amorphous indium-zinc oxide (1:2 In:Zn), In atom (bonded to 5 O; 3.88 Å from the defect) at an O vacancy (charge +2; the missing O was bonded to 3 In and 1 Zn; nearest metals In at 2.3 Å, Zn at 2.5 Å, In at 2.7 Å, In at 3.2 Å and In at 3.3 Å) by LAK on r2SCAN geometries (remark: such values missed their lab check, which had only other elements; a learned potential made the glass) => quadrupole coupling C_Q of ¹¹⁵In 168 MHz
amorphous phase of In-Ga-Zn-O with 5:1:6 cation stoichiometry, In atom (bonded to 4 O; 3.43 Å from the defect) at an O vacancy holding one H (charge -1; as H on metal; the missing O was bonded to 2 In and 2 Zn; nearest metals Zn at 1.8 Å, In at 2.0 Å, Zn at 2.3 Å, In at 2.7 Å and In at 3.7 Å) by HSE06 on r2SCAN geometries (remark: such values missed their lab check, which had only other elements; a learned potential made the glass; it may ionize in a larger cell; metals trap two of the electrons, and in HSE06 such forms are almost never as stable as charge +1; the sign means little, as η is near 1) => quadrupole coupling C_Q of ¹¹⁵In -242 MHz